First-principles data

Crystal & Space group & Case & Functional & Remark & Formation energy per atom [eV per atom] & experiment \\
\hline
PtHfS$_2$Te$_2$ & Pm & - & rev-vdW-DF2 & - & -0.9 & - \\
BiAsSeTe2 & R3m & - & r2SCAN & doubtful: it includes the strain energy of another functional's geometry & -0.1 & - \\
ZrSiN2O & Cc & - & PBE & - & -1.8 & - \\
ordered Ta$_{0.25}$Nb$_{0.75}$ & Fm$\bar{3}$m & - & PET-MAD-S 1.6 (machine-learned potential) & - & 0.0 & - \\
C14 SrMg2 & P63/mmc & - & PBEsol+D3(BJ) & doubtful: it includes the strain energy of another functional's geometry & -0.1 & formation enthalpy = -21.3 kJ/mol (MgZn2 type (C14), 298 K) \\
SnZrSTeSe$_2$ & - & sheet & SevenNet-l3i5 (machine-learned potential) & - & -0.8 & - \\
ordered Sn$_{0.5}$SiGe$_{1.5}$N$_4$ & Pm & - & PET-OMat-S (machine-learned potential) & - & -0.3 & - \\
Hf$_3$SiO$_8$ & Immm & - & r2SCAN & - & -3.4 & - \\